Crystal; Space group; Method; Volume per atom [Å³ per atom]
Mo2Co; I4/mcm; PBEsol; 14